Simulation summary

At the HSE06 on r²SCAN geometries level, an In atom (bonded to 6 O at 2.07 to 2.35 Å) in amorphous InGaZnO4 generated with a cooling rate of 270 K/ps (sample 6, generated by quenching, no defect introduced) (remark: such values missed their lab check, which had only other elements; a learned potential made the glass) shows a ¹¹⁵In C_Q of 287 MHz.